Simulation summary

We ran AMSET (on r2SCAN's bands) on KPd₂O₃ (R3̄m) and found that its electron mobility in the photodiode is 2.2 cm² V⁻¹ s⁻¹ and its μ_p in the photodiode is 13.2 cm² V⁻¹ s⁻¹.

When CsSbSe2 (P21/c) is calculated with AMSET (on r2SCAN's bands), the electron mobility in the photodiode is 14.9 cm² V⁻¹ s⁻¹ and the μ_p in the photodiode is 3.0 cm² V⁻¹ s⁻¹.

When α-lanthanum sulfide (wavelength: 670, thickness: 2000, diameter: 20, bias: 3, gap: HSE06, bands: semilocal, electron mobility: 30) is calculated with a device simulation on DFT inputs (remark: with an input set by hand), the electron mobility in the photodiode is 30.0 cm² V⁻¹ s⁻¹.

We ran AMSET (on r2SCAN's bands) on Na₂Mg₂(SO₄)₃ (C2/c) and found that its electron mobility in the photodiode is 21.2 cm² V⁻¹ s⁻¹ and its μ_p in the photodiode is 2.2 cm² V⁻¹ s⁻¹.

When calcite-type scandium borate (R3̄c) is calculated with AMSET (on r2SCAN's bands), the electron mobility in the photodiode is 13.6 cm² V⁻¹ s⁻¹ and the μ_p in the photodiode is 5.1 cm² V⁻¹ s⁻¹.

We ran AMSET (on HSE06's bands) on silicon monotelluride (SiTe) (Cmc2₁) and found that its electron mobility in the photodiode is 246.5 cm² V⁻¹ s⁻¹ and its μ_p in the photodiode is 64.1 cm² V⁻¹ s⁻¹.

When Ba₄Hf₃O₁₀ (I4/mmm) is calculated with AMSET (on r2SCAN's bands), the electron mobility in the photodiode is 31.6 cm² V⁻¹ s⁻¹ and the μ_p in the photodiode is 4.8 cm² V⁻¹ s⁻¹.

We ran AMSET (on r2SCAN's bands) on BiScO₄ (P2/c) and found that its electron mobility in the photodiode is 119.1 cm² V⁻¹ s⁻¹ and its μ_p in the photodiode is 6.8 cm² V⁻¹ s⁻¹.

When Li₈CeO₆ (R3̄) (wavelength: 210, thickness: 2000, diameter: 80, bias: 5, gap: HSE06, bands: semilocal) is calculated with AMSET (on r2SCAN's bands), the electron mobility in the photodiode is 0.0 cm² V⁻¹ s⁻¹ and the μ_p in the photodiode is 3.4 cm² V⁻¹ s⁻¹.

We ran AMSET (on r2SCAN's bands) on PrSeBr (P2₁/c) (wavelength: 200, thickness: 2000, diameter: 50, bias: 3, gap: HSE06, bands: semilocal) and found that its electron mobility in the photodiode is 12.4 cm² V⁻¹ s⁻¹ and its μ_p in the photodiode is 6.6 cm² V⁻¹ s⁻¹.

When ScSbTe₃ (Pnma) is calculated with AMSET (on r2SCAN's bands), the electron mobility in the photodiode is 18.9 cm² V⁻¹ s⁻¹ and the μ_p in the photodiode is 26.5 cm² V⁻¹ s⁻¹.

When SnS2 (I-42d) is calculated with AMSET (on r2SCAN's bands), the electron mobility in the photodiode is 42.0 cm² V⁻¹ s⁻¹ and the μ_p in the photodiode is 4.4 cm² V⁻¹ s⁻¹.

We ran AMSET (on r2SCAN's bands) on Ca₂Ge₃O₈ (C2/m) and found that its electron mobility in the photodiode is 122.5 cm² V⁻¹ s⁻¹ and its μ_p in the photodiode is 4.0 cm² V⁻¹ s⁻¹.

When cubic perovskite KPaO₃ is calculated with AMSET (on r2SCAN's bands), the electron mobility in the photodiode is 1.8 cm² V⁻¹ s⁻¹ and the μ_p in the photodiode is 40.1 cm² V⁻¹ s⁻¹.

We ran AMSET (on r2SCAN's bands) on MgZn4O5 (P3m1) (wavelength: 355, thickness: 2000, diameter: 50, bias: 3, gap: G0W0, bands: semilocal) and found that its electron mobility in the photodiode is 181.3 cm² V⁻¹ s⁻¹ and its μ_p in the photodiode is 12.4 cm² V⁻¹ s⁻¹.

We ran AMSET (on HSE06's bands) on AuAsS (Pca2₁) (wavelength: 980, thickness: 1500, diameter: 20, bias: 2, gap: G0W0, bands: hse06) and found that its electron mobility in the photodiode is 317.4 cm² V⁻¹ s⁻¹ and its μ_p in the photodiode is 107.1 cm² V⁻¹ s⁻¹.

When Nb₃SBr₄Cl₃ (P3m1) (wavelength: 355, thickness: 2000, diameter: 50, bias: 3, gap: HSE06, bands: semilocal) is calculated with AMSET (on r2SCAN's bands), the electron mobility in the photodiode is 3.2 cm² V⁻¹ s⁻¹ and the μ_p in the photodiode is 1.7 cm² V⁻¹ s⁻¹.

We ran AMSET (on r2SCAN's bands) on AgCd₂GaS₄ (Pmn2₁) and found that its electron mobility in the photodiode is 248.7 cm² V⁻¹ s⁻¹ and its μ_p in the photodiode is 15.7 cm² V⁻¹ s⁻¹.

We ran AMSET (on r2SCAN's bands) on potassium hexachloroniobate(V) (KNbCl₆) (C2/c) and found that its electron mobility in the photodiode is 0.8 cm² V⁻¹ s⁻¹ and its μ_p in the photodiode is 0.4 cm² V⁻¹ s⁻¹.

We ran AMSET (on r2SCAN's bands) on Mg2CdO3 (P-3m1) and found that its electron mobility in the photodiode is 174.2 cm² V⁻¹ s⁻¹ and its μ_p in the photodiode is 10.4 cm² V⁻¹ s⁻¹.

When NaSbP₂S₆ (P2₁) is calculated with AMSET (on HSE06's bands), the electron mobility in the photodiode is 1.9 cm² V⁻¹ s⁻¹ and the μ_p in the photodiode is 3.3 cm² V⁻¹ s⁻¹.

When Mg₂In₂Se₅ (P3̄m1) (wavelength: 670, thickness: 2000, diameter: 20, bias: 3, gap: HSE06, bands: semilocal, shift: 0.52) is calculated with AMSET (on r2SCAN's bands) (remark: with an input set by hand), the electron mobility in the photodiode is 205.8 cm² V⁻¹ s⁻¹ and the μ_p in the photodiode is 11.5 cm² V⁻¹ s⁻¹.

We ran AMSET (on HSE06's bands) on ScTeBr (Pmmn) (wavelength: 193, thickness: 2000, diameter: 50, bias: 3, gap: HSE06, bands: hse06) and found that its electron mobility in the photodiode is 9.6 cm² V⁻¹ s⁻¹ and its μ_p in the photodiode is 51.9 cm² V⁻¹ s⁻¹.

When Al4GeO8 (C2/m) is calculated with AMSET (on r2SCAN's bands), the electron mobility in the photodiode is 169.2 cm² V⁻¹ s⁻¹ and the μ_p in the photodiode is 5.4 cm² V⁻¹ s⁻¹.

We ran AMSET (on r2SCAN's bands) on octalithium silicate (Li₈SiO₆) (P6₃cm) and found that its electron mobility in the photodiode is 69.9 cm² V⁻¹ s⁻¹ and its μ_p in the photodiode is 2.4 cm² V⁻¹ s⁻¹.

When BaCuScSe₃ (Cmcm) is calculated with AMSET (on r2SCAN's bands), the electron mobility in the photodiode is 19.5 cm² V⁻¹ s⁻¹ and the μ_p in the photodiode is 26.2 cm² V⁻¹ s⁻¹.

When magnesium hafnate (MgHfO₃) (R3̄) (wavelength: 213, thickness: 1200, diameter: 40, bias: 3, gap: HSE06, bands: semilocal, hole mobility: 2) is calculated with AMSET (on r2SCAN's bands) (remark: with an input set by hand), the electron mobility in the photodiode is 9.3 cm² V⁻¹ s⁻¹.

We ran AMSET (on r2SCAN's bands) on GeSi₂O₆ (C2) (wavelength: 248, thickness: 2000, diameter: 50, bias: 3, gap: HSE06, bands: semilocal) and found that its electron mobility in the photodiode is 75.4 cm² V⁻¹ s⁻¹ and its μ_p in the photodiode is 2.4 cm² V⁻¹ s⁻¹.

We ran AMSET (on r2SCAN's bands) on Ca₃AlSb₃ (Pnma) and found that its electron mobility in the photodiode is 92.2 cm² V⁻¹ s⁻¹ and its μ_p in the photodiode is 96.1 cm² V⁻¹ s⁻¹.

When BaTe₄O₉ (C2/c) is calculated with AMSET (on r2SCAN's bands), the electron mobility in the photodiode is 10.3 cm² V⁻¹ s⁻¹ and the μ_p in the photodiode is 3.0 cm² V⁻¹ s⁻¹.

We ran AMSET (on r2SCAN's bands) on bismuth selenochloride (BiSeCl) (Pnma) and found that its electron mobility in the photodiode is 21.6 cm² V⁻¹ s⁻¹ and its μ_p in the photodiode is 4.0 cm² V⁻¹ s⁻¹.

When InAs₃Se₆ (P2₁/m) is calculated with AMSET (on HSE06's bands), the electron mobility in the photodiode is 44.3 cm² V⁻¹ s⁻¹ and the μ_p in the photodiode is 15.3 cm² V⁻¹ s⁻¹.